cubic manganous sulfide (space group Fm-3m), under 2 GPa pressure by MACE-MPA-0 (machine-learned potential) -> relative enthalpy ΔH (vs. NiAs-type) 1.260 meV/atom